| compound | space group | case | functional | result |
|---|---|---|---|---|
| RbKNa₂MgZn₃P₄ | Cm, monoclinic | - | r2SCAN | maximum zone-centre phonon frequency ω_max of the modelled cell 347.5 cm-1; mixing enthalpy with respect to Fmm2 K₂Na₂MgZn₃P₄ and Fmm2 Rb₂Na₂MgZn₃P₄ 3.054 meV per atom |
| InAlZn₂ | P4/mmm, tetragonal | - | PBEsol | calculated density 6.471 g/cm^3; mean NN distance 2.808 Å; lattice parameter a 2.943 Å; c lattice constant 8.074 Å; ⟨d⟩ from the Zn site to its 13 NNs 2.972 Å |
| Cd₃Hg₂S₄Te | Imm2, orthorhombic | (100) in-plane biaxial strain of -1.5% | HSE06 | calculated Eg 0.8 eV |
| PbGe | Cm, monoclinic | - | PBEsol | calculated density 8.346 g/cm^3; mean NN distance 2.694 Å; lattice parameter a 15.61 Å; b-axis length 4.424 Å; c lattice constant 7.281 Å; angle β between the conventional lattice vectors a and c 117.7 degrees |